With r2SCAN, we obtain for an In atom (bonded to 6 O at 2.08 to 2.47 Å) in amorphous mixed oxide of indium, gallium and zinc in the atomic proportions 2:3:1 (pristine, quenched model 8) (remark: such values missed their lab check, which had only other elements; a learned potential made the glass) a nuclear quadrupole interaction constant C_Q(¹¹⁵In) of -252 MHz and an asymmetry parameter η of the electric field gradient tensor of 0.60.
Calculations on the Si(NH2)2(OH)-NHSiH3 cluster model of silicon nitride at the fourth transition state of its aqueous Si-N bond cleavage by HF2⁻ (2 further explicit waters, etchant at 1 mol/L, associative path; at this point: Si-N breaks and H transfer) with ωB97M-V/SMD//B3LYP-D4 yield a Wiberg index of the scissile Si–N bond to the leaving group of 0.03, an IAO net charge q(Si) of the central atom of 1.90 e and an IAO-derived partial atomic charge on the N being displaced of -1.05 e.
With binary-encounter-Bethe (BEB) theory on Hartree-Fock orbitals with an ωB97M-V threshold, we obtain for gaseous ZnCl(OH) (name: chloro(hydroxo)zinc) (remark: not checked against measurements) a Maxwellian EII rate coefficient at kT_e = 2 eV of 1e-16 m³/s, a Maxwellian EII rate coefficient at kT_e = 3 eV of 1.1e-15 m³/s and a Maxwellian EII rate coefficient at kT_e = 5 eV of 8.1e-15 m³/s.
With LAK ΔSCF on r²SCAN geometries, we obtain for a Ga atom (neighbours O at 1.84, 1.93, 1.96 and 1.98 Å; H at 1.71 Å; nearest metal Ga at 2.66 Å; 1.71 Å from the defect) at interstitial H (charge -1; as H on metal; nearest metals Ga at 1.7 Å, Ga at 1.8 Å, Ga at 2.7 Å, Ga at 3.2 Å and Ga at 3.2 Å) in amorphous InGaO_x (In/Ga = 1/5) (remark: not checked against measurements; a learned potential made the glass; usually not the lowest form at this charge; without the cell's charged background, about 0.2 eV higher per unit of positive charge) a ΔEB(Ga 2p) with respect to the pristine-film Ga average of -0.30 eV.
With r²SCAN+rVV10, we obtain for a free-standing HfO2 slab (parent phase: non-polar orthorhombic Pbcn, orientation: (010), cation layers: 6) (indexing cell 4.9 Å × 5.7 Å × 5.2 Å, H2O uptake of 2 per 25 Å² per side) (remark: not checked against measurements; it may have no barrier to the lower form; sensitive to the arrangement of H; only metastable) a ⟨dM–O⟩ for μ_2-O at the higher-E_vac surface of 2.00 Å, an average partial charge (Bader) of O with cation coordination number 2 at the higher-vacuum-level termination of -1.29 e, a ⟨dM–O⟩ for μ_3-O at the higher-E_vac surface of 2.10 Å, an average partial charge (Bader) of O with cation coordination number 3 at the higher-vacuum-level termination of -1.34 e, an average cation–OH bond length for OH coordinated to 1 cation on the higher-vacuum-level face of 2.07 Å and a mean Bader charge on OH coordinated to 1 cation on the higher-vacuum-level side of -0.68 e.
With LC-ωPBE-D3(BJ)/SMD//B3LYP-D4, we obtain for the aqueous cleavage of the Si-O bond of SiF-O at a corner of the cage Si4O6, whose other corners bear H (a cluster model of SiO2) by H3PO4 (3 further explicit waters, etchant at 1 mol/L, associative path) (remark: this method missed its lab check) a free-energy difference at 25 °C (first intermediate, an adduct, minus separated reactants) of 11.3 kJ/mol.
Calculations on an In atom (bonded to 5 O; to 4 O without the defect; 3.77 Å from the defect) at an O vacancy (charge +2; the missing O was bonded to 2 In and 2 Ga; nearest metals Ga at 2.3 Å, In at 2.3 Å, Ga at 2.4 Å, In at 2.6 Å and Ga at 3.4 Å) in amorphous InGaO_x (In/Ga = 3/1) with r2SCAN (remark: such values missed their lab check, which had only other elements; a learned potential made the glass; includes a lasting rearrangement of the glass) yield a nuclear quadrupole interaction constant C_Q(¹¹⁵In) of -169 MHz and an asymmetry parameter η of the electric field gradient tensor of 0.29.
With r2SCAN, we obtain for an O atom (bonded to 3 In and 1 Zn; 2.75 Å from the defect) at an O vacancy (charge +2; the missing O was bonded to 2 In and 1 Zn; nearest metals Zn at 2.3 Å, In at 2.3 Å, In at 2.5 Å, Zn at 3.0 Å and Zn at 3.1 Å) in amorphous InZnO_x (In/Zn = 5/1) (remark: not checked against measurements; a learned potential made the glass; without the cell's charged background, about 0.2 eV higher per unit of positive charge; with the core hole its sign may differ) an initial-state O 1s core-level shift (CLS) from the mean O binding energy in the defect-free film of 0.24 eV and an O 1s BE shift (initial state only, same atom, defective minus pristine) of 0.34 eV.
Calculations on C_As at the As core of the Frank partial bounding an intrinsic stacking fault in GaAs (gallium arsenide) (F-43m, No. 216) (b = 1/3⟨111⟩, line direction ⟨110⟩, stacking fault on (111), lowest-energy core structure found, one defect per 16.0 Å of dislocation line) with r2SCAN yield a nearest-neighbour distance of C in the bulk, charge state -1 of 2.04 Å and a Löwdin charge of C in the bulk, charge state -1 of -0.75 e.
Calculations on the aqueous Si(OH)2F-OSi(OH)3 + F⁻ reaction (Si–O cleavage, SiO2 cluster model) (no added explicit water, 1 mol L⁻¹ etchant, associative reaction path) with ωB97M-V/C-PCM//B3LYP-D4 (remark: this method missed its lab check; the change with temperature is unreliable; with so few waters the barrier may be far off) yield a lg(k/s⁻¹) per bond from Eyring theory at 80 °C and c(etchant) = 1 mol/L of 2.8.
With HSE06, we obtain for the La(Al)-H(i) complex in α-Al2O3 (R-3c, No. 167) (charge 0, spin 1/2, about C1 symmetry, nucleus: Al with 6 O at 1.86 to 1.98 Å and 1 H at 1.90 Å, 1.9 Å from the atom with the most spin) (remark: this charge is never the stable one) a ²⁷Al quadrupolar coupling constant of 2.26 MHz, a ηQ of 0.87, a N↑ − N↓ in the atom's Voronoi cell of 0.004 electrons, a s-projected spin magnetization within the atom's PAW sphere of -0.003 electrons and an integrated d spin density inside the atomic PAW sphere of 0.007 electrons.
With RPBE, we obtain for CoAl (Pm-3m) (in biaxial tension in (111), equal strains in the plane, free along its normal) an average in-plane true stress at 12% biaxial strain of 27.3 GPa, an average in-plane true stress at 14% biaxial strain of 28.9 GPa, an average in-plane true stress at 16% biaxial strain of 29.9 GPa, an average in-plane true stress at 18% biaxial strain of 30.4 GPa, an average in-plane true stress at 20% biaxial strain of 30.5 GPa and an average in-plane true stress at 22% biaxial strain of 30.2 GPa.
With r²SCAN with HSE06 band edges, we obtain for interstitial Cl in YAG (Y3Al5O12) (Ia-3d) (in the growth that favours it most, with chemical potentials relative to the elements of -1.2 eV for Cl) (remark: a lower state may be missing; an unsure finite-size correction; not checked against measurements) a formation energy in the +5 charge state with the Fermi level at the valence band maximum of 1.96 eV and a formation energy in the +4 charge state with the Fermi level at the valence band maximum of 2.24 eV.
Calculations on interstitial Au in Ta5N6 (P63/mcm) with optB86b-vdW on r²SCAN geometries (remark: not checked against measurements) yield an Au defect formation energy (reference: elemental bulk Au) of 5.91 eV.
Calculations on Zr diffusion via vacancies in RhAl intermetallic (Pm-3m, No. 221) (Al-substitutional, in a pair with V_Al, rich limits at Δμi = 0 or zero vacancy formation energy, whichever is reached first, without other compounds) with PBEsol on r²SCAN geometries (remark: the same calculation in r2SCAN missed its lab check; diffusion in real samples may be far faster) yield an activation energy of diffusion with equilibrium vacancies, Rh-rich of 2.29 eV and an activation energy of diffusion with equilibrium vacancies, Al-rich of 4.23 eV.
With RPBE, we obtain for Sb solute at the Σ5(210)[001] STGB in bcc Mo (areal solute density 1/0.89 nm⁻²) (remark: only its sign in r2SCAN was checked against measurements) a change in Griffith work of interfacial separation per solute atom (Rice-Wang, negative if embrittling), solute kept at the site where cleavage finds it of -1.82 eV.